First-principles data

Mg₄In₃N (P3̄m1) by r2SCAN -> density 4.76 g/cm^3, signed distance to the hull of all other phases (positive above) 37 meV atom⁻¹, atomization energy per atom 2.69 eV per atom, DOS at the Fermi level 0.27 per eV per atom
Rb₂PtH₄ (I4/mmm) by r2SCAN -> density 4.20 g/cm^3, signed distance to the hull of all other phases (positive above) -37 meV atom⁻¹, atomization energy per atom 2.84 eV per atom
LuCo3O6 (P212121) by r2SCAN -> density 7.92 g/cm^3, signed distance to the hull of all other phases (positive above) 1 meV atom⁻¹, atomization energy per atom 5.51 eV per atom
tin(II) monofluorophosphate (Cc) by PBEsol -> density 3.39 g/cm^3
thallium dichromate (P1̄) by r²SCAN+rVV10 -> density 5.92 g/cm^3, atomization energy per atom 4.57 eV per atom [experiment: density = 5.5 g/cm³]
TlPbTe₂Cl₂ (P2₁/m) by r²SCAN+rVV10 -> density 6.87 g/cm^3, signed distance to the hull of all other phases (positive above) 30 meV atom⁻¹, atomization energy per atom 3.01 eV per atom, DOS at the Fermi level 0.13 per eV per atom
TlPSe₂S (Cmmm) by r²SCAN+rVV10 -> density 5.02 g/cm^3, signed distance to the hull of all other phases (positive above) 69 meV atom⁻¹, atomization energy per atom 3.12 eV per atom
NaLi(NO₃)₂ (R3̄) by r2SCAN -> density 2.39 g/cm^3, signed distance to the hull of all other phases (positive above) 1 meV atom⁻¹, atomization energy per atom 3.94 eV per atom
Tl₃OBr (Pm3̄m) by r²SCAN+rVV10 -> density 8.45 g/cm^3, signed distance to the hull of all other phases (positive above) 278 meV atom⁻¹, atomization energy per atom 2.79 eV per atom, DOS at the Fermi level 0.32 per eV per atom
lutetium phosphate (Cmcm) by r2SCAN -> density 6.45 g/cm^3, atomization energy per atom 6.40 eV per atom [experiment: LuPO4 (I41/amd): density = 6.53 g/cm³]
CuTe2 (P-3m1) by r²SCAN+rVV10 -> density 7.59 g/cm^3, atomization energy per atom 3.06 eV per atom, DOS at the Fermi level 0.496 per eV per atom
BaB₂C₆ (Cccm) by r2SCAN -> density 3.16 g/cm^3, signed distance to the hull of all other phases (positive above) 14 meV atom⁻¹, atomization energy per atom 6.92 eV per atom, DOS at the Fermi level 0.04 per eV per atom